Computed values

Q: What does HSE06 hybrid DFT give for the Mg–Ti complex (Mg_Hf–Ti_Hf) in orthorhombic HfO2 [Pca21] (charge -1, spin 1/2, about C1 symmetry, nucleus: O with 3 Hf at 2.05 to 2.15 Å, 2.76 Å from the atom with the most spin) (remark: this charge is never the stable one; the electron may be partly the host's own)?
A: The isotropic ¹⁷O hyperfine coupling a is -5.15 MHz, the axial ¹⁷O hyperfine coupling b (A∥ = a + 2b) is -4.22 MHz, the quadrupole coupling eQVzz/h of ¹⁷O is 2.33 MHz, the field-gradient asymmetry η is 0.68, the net spin on the atom (in its Voronoi cell) is 0.021 electrons and the net s spin on the atom (in its PAW sphere) is 0.001 electrons.

Q: What does r2SCAN-D4/SMD//B3LYP-D4 give for the process H2O + AlCl2(NH2)(H2O) → NH3 + AlCl2(OH)(H2O) in the aqueous phase (1 M in pure H2O, no dissociation, no explicit solvent waters) (remark: checked against only a few measurements)?
A: The Gibbs energy of reaction at 25 °C is 34.2 kJ/mol.